Computed values

With DFT (LDA), we obtain for tetragonal Pt-Ni compound Pt$_{5}$Ni (space group P4/mmm) (AFM, alternating (110) planes) (remark: doubtful: it includes the strain energy of another functional's geometry) an energy relative to the ferromagnetic start of -38.06 meV per Ni atom. Calculations on Ni3Pd3AgBi (space group Amm2) (no spin) with SCAN+rVV10 (remark: doubtful: it includes the strain energy of another functional's geometry) yield an energy relative to the ferromagnetic start of 42.58 meV per Ni atom. Calculations on monoclinic Pd-Ni compound PdNi$_{3}$ (space group C2/m) (spin polarisation off) with RPA@PBEsol (remark: doubtful: it includes the strain energy of another functional's geometry) yield an energy relative to the ferromagnetic start of 112.4 meV per Ni atom. With TM, we obtain for Cu3Au-type Ni$_{3}$In (spin polarisation off) (remark: doubtful: it includes the strain energy of another functional's geometry) an energy relative to the ferromagnetic start of 13.56 meV per Ni atom.